kermesite (Sb2OS2) by phonons at Γ and the response to a field (r2SCAN+rVV10) -> static permittivity, as AMSET was given it 27.8, polar phonon's effective energy 32 meV
orthorhombic BaZnCl4 [Pnna] by phonons at Γ and the response to a field (r2SCAN+rVV10) -> static permittivity, as AMSET was given it 6.6, polar phonon's effective energy 21 meV
olivine-type Mg2SiS4 by phonons at Γ and the response to a field (r2SCAN) -> static permittivity, as AMSET was given it 9.0, polar phonon's effective energy 46 meV
orthorhombic K2Ni3Se4 [Fddd] by phonons at Γ and the response to a field (r2SCAN+rVV10) -> static permittivity, as AMSET was given it 10.4, polar phonon's effective energy 15 meV